Computed values

- Zr4Ti2Ga3N3 (space group C2/c, monoclinic): r2SCAN meta-GGA electric field gradient (EFG) Vzz at titanium nuclei 0.74 ×10²¹ V/m², asymmetry parameter of the electric field gradient at Ti 0.18, abs(CQ) for Ti 4.39 MHz, highest nuclear quadrupole resonance frequency of titanium 0.938 MHz
- PdAu4Zn (space group C2/m, monoclinic): r2SCAN meta-GGA electric field gradient (EFG) Vzz at palladium nuclei 3.59 ×10²¹ V/m², asymmetry parameter of the electric field gradient at Pd 0.54, abs(CQ) for Pd 57.3 MHz, highest nuclear quadrupole resonance frequency of palladium 16.3 MHz, electric field gradient (EFG) Vzz at zinc nuclei 1.32 ×10²¹ V/m², asymmetry parameter of the electric field gradient at Zn 0.64
- Sr5NbN5 (space group Pbcm, orthorhombic): r2SCAN meta-GGA electric field gradient (EFG) Vzz at niobium nuclei -6.05 ×10²¹ V/m², asymmetry parameter of the electric field gradient at Nb 0.45, abs(CQ) for Nb 46.8 MHz, highest nuclear quadrupole resonance frequency of niobium 7.67 MHz
- SrPdAl3 (space group Cmcm, orthorhombic): r2SCAN meta-GGA electric field gradient (EFG) Vzz at strontium nuclei -1.61 ×10²¹ V/m², asymmetry parameter of the electric field gradient at Sr 0.32, abs(CQ) for Sr 11.9 MHz, highest nuclear quadrupole resonance frequency of strontium 1.96 MHz, electric field gradient (EFG) Vzz at palladium nuclei 3.44 ×10²¹ V/m², asymmetry parameter of the electric field gradient at Pd 0.27
- Pb2MgO2Cl2 (space group C2/m, monoclinic): r2SCAN+rVV10 electric field gradient (EFG) Vzz at oxygen nuclei -2.40 ×10²¹ V/m², asymmetry parameter of the electric field gradient at O 0.49, abs(CQ) for O 1.49 MHz, highest nuclear quadrupole resonance frequency of oxygen 0.427 MHz, electric field gradient (EFG) Vzz at chlorine nuclei -1.48 ×10²¹ V/m², asymmetry parameter of the electric field gradient at Cl 0.83
- Y2TeS2 (space group P-3m1, trigonal): r2SCAN+rVV10 electric field gradient (EFG) Vzz at yttrium nuclei 2.71 ×10²¹ V/m², asymmetry parameter of the electric field gradient at Y 0.00, electric field gradient (EFG) Vzz at tellurium nuclei -1.62 ×10²¹ V/m², asymmetry parameter of the electric field gradient at Te 0.00, electric field gradient (EFG) Vzz at sulfur nuclei -1.02 ×10²¹ V/m², asymmetry parameter of the electric field gradient at S 0.00
- Ag6AuBi (space group P4/mmm, tetragonal): r2SCAN meta-GGA electric field gradient (EFG) Vzz at bismuth nuclei 15.9 ×10²¹ V/m², asymmetry parameter of the electric field gradient at Bi 0.00, abs(CQ) for Bi 163 MHz, highest nuclear quadrupole resonance frequency of bismuth 27.1 MHz
- Sr2MgIr2 (space group Immm, orthorhombic): r2SCAN meta-GGA electric field gradient (EFG) Vzz at strontium nuclei -7.79 ×10²¹ V/m², asymmetry parameter of the electric field gradient at Sr 0.92, abs(CQ) for Sr 57.5 MHz, highest nuclear quadrupole resonance frequency of strontium 8.88 MHz, electric field gradient (EFG) Vzz at magnesium nuclei -3.01 ×10²¹ V/m², asymmetry parameter of the electric field gradient at Mg 0.95
- CuAg12Au5 (space group C2/m, monoclinic): r2SCAN meta-GGA electric field gradient (EFG) Vzz at copper nuclei -1.33 ×10²¹ V/m², asymmetry parameter of the electric field gradient at Cu 0.21, abs(CQ) for Cu 7.08 MHz, highest nuclear quadrupole resonance frequency of copper 3.57 MHz
- Sr3CrSn2O9 (space group C2/m, monoclinic): r2SCAN+U electric field gradient (EFG) Vzz at chromium nuclei -7.74 ×10²¹ V/m², asymmetry parameter of the electric field gradient at Cr 0.08, abs(CQ) for Cr 28.1 MHz, highest nuclear quadrupole resonance frequency of chromium 14.0 MHz, electric field gradient (EFG) Vzz at tin nuclei -2.73 ×10²¹ V/m², asymmetry parameter of the electric field gradient at Sn 0.25
- BaIn3 (space group P63/mmc): r2SCAN meta-GGA electric field gradient (EFG) Vzz at barium nuclei -2.38 ×10²¹ V/m², asymmetry parameter of the electric field gradient at Ba 0.00, abs(CQ) for Ba 13.6 MHz, highest nuclear quadrupole resonance frequency of barium 6.79 MHz, electric field gradient (EFG) Vzz at indium nuclei 0.99 ×10²¹ V/m², asymmetry parameter of the electric field gradient at In 0.92
- Cu5MnBr12 (space group C2/m): r2SCAN+U+rVV10 electric field gradient (EFG) Vzz at manganese nuclei 5.57 ×10²¹ V/m², asymmetry parameter of the electric field gradient at Mn 0.06, abs(CQ) for Mn 44.5 MHz, highest nuclear quadrupole resonance frequency of manganese 13.3 MHz
- La2C (space group Fd-3m, cubic): r2SCAN meta-GGA electric field gradient (EFG) Vzz at lanthanum nuclei 4.60 ×10²¹ V/m², asymmetry parameter of the electric field gradient at La 0.00, abs(CQ) for La 22.9 MHz, highest nuclear quadrupole resonance frequency of lanthanum 4.91 MHz, electric field gradient (EFG) Vzz at carbon nuclei 0.19 ×10²¹ V/m², asymmetry parameter of the electric field gradient at C 0.00
- Ba2Pd3As5 (space group Ibam): r2SCAN meta-GGA electric field gradient (EFG) Vzz at barium nuclei 4.75 ×10²¹ V/m², asymmetry parameter of the electric field gradient at Ba 0.35, abs(CQ) for Ba 27.1 MHz, highest nuclear quadrupole resonance frequency of barium 13.8 MHz
- CsUO3F (space group P21/m, monoclinic): r2SCAN meta-GGA electric field gradient (EFG) Vzz at fluorine nuclei -4.31 ×10²¹ V/m², asymmetry parameter of the electric field gradient at F 0.75
- LaNiIr2Al4 (space group R-3m): r2SCAN meta-GGA electric field gradient (EFG) Vzz at lanthanum nuclei -1.15 ×10²¹ V/m², asymmetry parameter of the electric field gradient at La 0.00, abs(CQ) for La 5.74 MHz, highest nuclear quadrupole resonance frequency of lanthanum 1.23 MHz, electric field gradient (EFG) Vzz at nickel nuclei 1.24 ×10²¹ V/m², asymmetry parameter of the electric field gradient at Ni 0.00